First-principles data

[transition-state theory on optB88-vdW//r²SCAN+rVV10] TiN(100) (clean surface), bis(ethylcyclopentadienyl)ruthenium adsorbed on a full inhibitor layer of acetic acid (bound by AcOH → C2H3O2* + ½ H2; 5.6 per nm²), 1.78 nm² supercell (remark: not checked against measurements; with estimated vibrations): log10 k_des (k_des in s⁻¹) for desorption of the intact molecule at 150 °C = 10.5, log10 k_des (k_des in s⁻¹) for desorption of the intact molecule at 250 °C = 12.0, log10 k_des (k_des in s⁻¹) for desorption of the intact molecule at 350 °C = 13.0
[transition-state theory on HSE06-D3(BJ)//r²SCAN+rVV10] amorphous SiO2 with 4.1 OH/nm², tris(dimethylamino)silane adsorbed on a full inhibitor layer of (dimethylamino)trimethylsilane (bound by SiMe3(NMe2) + H* → SiC3H9* + C2H7N; 2.8 per nm²), 1.45 nm² supercell (remark: not checked against measurements; one patch of a glass that a learned potential made; the slab has a lower form; with estimated vibrations): log10 k_des (k_des in s⁻¹) for desorption of the intact molecule at 150 °C = 11.7, log10 k_des (k_des in s⁻¹) for desorption of the intact molecule at 250 °C = 13.0
[transition-state theory on ωB97M-V//r²SCAN+rVV10] amorphous Al2O3 with 7.2 OH per nm², MoO2Cl2 adsorbed on a full inhibitor layer of butylphosphonic acid (bound by BuPO3H2 + OH* → PC4H10O3* + H2O; 5.4 per nm²), 1.11 nm² cell (remark: not checked against measurements; one patch of a glass that a learned potential made; the reference layer relaxed to a lower form; the slab has a lower form; with estimated vibrations): log10 k_des (k_des in s⁻¹) for desorption of the intact molecule at 250 °C = 12.8
[transition-state theory on optB88-vdW//r²SCAN+rVV10] clean Ru(0001), isopropoxodimethylaluminium adsorbed on a full inhibitor layer of butanethiol (bound by BuSH → C4H9S* + ½ H2; 5.7 per nm²), less one molecule per cell,, 1.57 nm² supercell (remark: not checked against measurements; with estimated vibrations): log10 k_des (k_des in s⁻¹) for desorption of the intact molecule at 150 °C = 9.8, log10 k_des (k_des in s⁻¹) for desorption of the intact molecule at 250 °C = 11.3, log10 k_des (k_des in s⁻¹) for desorption of the intact molecule at 350 °C = 12.3
[transition-state theory on HSE06-D3(BJ)//r²SCAN+rVV10] Si(100)-(2×1), with one H on each dimer atom, carrying the product of Si-H* + MoCl5 → Si-MoCl4* + HCl, H2 adsorbed, 1.18 nm² cell (remark: not checked against measurements): log10 k_des (k_des in s⁻¹) for desorption of the intact molecule at 150 °C = 12.3, log10 k_des (k_des in s⁻¹) for desorption of the intact molecule at 250 °C = 12.2, log10 k_des (k_des in s⁻¹) for desorption of the intact molecule at 350 °C = 12.1, log10 k_des (k_des in s⁻¹) for desorption of the intact molecule at 450 °C = 12.0
[transition-state theory on rev-vdW-DF2//r²SCAN+rVV10] clean W(110), tricarbonyl(cycloheptatriene)molybdenum adsorbed on a full inhibitor layer of (dimethylamino)trimethylsilane (bound by SiMe3(NMe2) → SiC5H14N* + ½ H2; 2.0 per nm²), 1.48 nm² supercell (remark: not checked against measurements; with estimated vibrations): log10 k_des (k_des in s⁻¹) for desorption of the intact molecule at 150 °C = 12.9
[transition-state theory on r²SCAN+rVV10] amorphous HfO2 with 6.7 OH/nm², (cyclopentadienyl)tris(dimethylamido)hafnium adsorbed on a full inhibitor layer of pivalic acid (bound by tBuCOOH + OH* → C5H9O2* + H2O; 3.3 per nm²), 1.19 nm² supercell (remark: not checked against measurements; one patch of a glass that a learned potential made; with estimated vibrations): log10 k_des (k_des in s⁻¹) for desorption of the intact molecule at 150 °C = 12.5
[transition-state theory on r²SCAN+rVV10] β-Si3N4(0001) with 6.0 OH/nm² and 6.0 NH/nm², bis(ethylcyclopentadienyl)ruthenium adsorbed on a full inhibitor layer of bis(dimethylamino)dimethylsilane (bound by SiMe2(NMe2)2 + H* → SiC4H12N* + C2H7N; 2.0 per nm²), 1.50 nm² supercell (remark: not checked against measurements; the slab has a lower form; with estimated vibrations): log10 k_des (k_des in s⁻¹) for desorption of the intact molecule at 150 °C = 12.6
[transition-state theory on rev-vdW-DF2//r²SCAN+rVV10] bare CoSi2(111) with the surface stacking sequence Si/Co/Si, H2 adsorbed, 1.10 nm² supercell (remark: not checked against measurements): log10 k_des (k_des in s⁻¹) for desorption of the intact molecule at 150 °C = 11.3, log10 k_des (k_des in s⁻¹) for desorption of the intact molecule at 250 °C = 11.2, log10 k_des (k_des in s⁻¹) for desorption of the intact molecule at 350 °C = 11.2, log10 k_des (k_des in s⁻¹) for desorption of the intact molecule at 450 °C = 11.1
[transition-state theory on optB88-vdW//r²SCAN+rVV10] clean Cu(111), methoxo(methyl)bis(methylcyclopentadienyl)hafnium adsorbed on a full inhibitor layer of butylphosphonic acid (bound by BuPO3H2 → PC4H10O3* + ½ H2; 5.4 per nm²), 1.48 nm² supercell (remark: not checked against measurements; with estimated vibrations): log10 k_des (k_des in s⁻¹) for desorption of the intact molecule at 150 °C = 10.9, log10 k_des (k_des in s⁻¹) for desorption of the intact molecule at 250 °C = 12.4
[transition-state theory on optB88-vdW//r²SCAN+rVV10] clean Pt(111), HfCl4 adsorbed on a full inhibitor layer of acetic acid (bound by AcOH → C2H3O2* + ½ H2; 7.2 per nm²), 1.67 nm² supercell (remark: not checked against measurements; with estimated vibrations): log10 k_des (k_des in s⁻¹) for desorption of the intact molecule at 150 °C = 12.7
[transition-state theory on HSE06-D3(BJ)//r²SCAN+rVV10] amorphous TiO2 with 4.1 OH/nm², H2 adsorbed on a full inhibitor layer of 3-hexyne (bound by hexyne + H* → C6H11*; 2.7 per nm²), 1.46 nm² supercell (remark: r2SCAN+rVV10 missed its lab check on layers' densities and losses; one patch of a glass that a learned potential made): log10 k_des (k_des in s⁻¹) for desorption of the intact molecule at 150 °C = 12.8, log10 k_des (k_des in s⁻¹) for desorption of the intact molecule at 250 °C = 12.8, log10 k_des (k_des in s⁻¹) for desorption of the intact molecule at 350 °C = 12.8, log10 k_des (k_des in s⁻¹) for desorption of the intact molecule at 450 °C = 12.7
[transition-state theory on ωB97M-V//r²SCAN+rVV10] 4H-SiC(0001), with one OH on each top Si atom, tetrakis(dimethylamido)hafnium adsorbed, 0.98 nm² cell (remark: not checked against measurements; on the hexagonally stacked one of this polytype's two terraces): log10 k_des (k_des in s⁻¹) for desorption of the intact molecule at 150 °C = 12.0
[transition-state theory on HSE06-D3(BJ)//r²SCAN+rVV10] hydroxylated monoclinic ZrO2(-111), with 4.5 bridging OH per nm², carrying the product of O-H* + MoO2Cl2 → O-MoO2Cl* + HCl, H2 adsorbed, 1.33 nm² cell (remark: not checked against measurements; the precursor's own reaction is doubtful): log10 k_des (k_des in s⁻¹) for desorption of the intact molecule at 150 °C = 12.7, log10 k_des (k_des in s⁻¹) for desorption of the intact molecule at 250 °C = 13.0
[transition-state theory on optB88-vdW//r²SCAN+rVV10] bare Mo(110), tricarbonyl(trimethylenemethane)ruthenium adsorbed on a full inhibitor layer of ethanol (bound by EtOH → C2H5O* + ½ H2; 5.9 per nm²), 1.54 nm² cell (remark: not checked against measurements; it binds more strongly between the inhibitors; with estimated vibrations): log10 k_des (k_des in s⁻¹) for desorption of the intact molecule at 150 °C = 12.4